Compound; Space group; Method; Result
C28H22N4O2; P-1; r2SCAN+rVV10 shifted to the HSE06 gap; "n∞ 1.87; optical permittivity ε_opt 3.51; refractive index at 589 nm 1.97; long-wavelength birefringence 0.374; birefringence at a wavelength of 589 nm 0.499; reciprocal dispersive power 11"
monoclinic C14H16N2O4; #7; r2SCAN+rVV10; hole effective mass along b 8.1 m_0
BaCuO2; P4/mmm; r2SCAN+U; formation energy from the elements -1.85 eV per atom
C22H10Cl4N2; P-1; r2SCAN+rVV10 shifted to the HSE06 gap; "n(589 nm) at 42° from c 2.14; refractive index at 589 nm in a direction 18° from the b axis 2.27; index of refraction at 589 nm along a principal axis tilted 30° from a 2.84"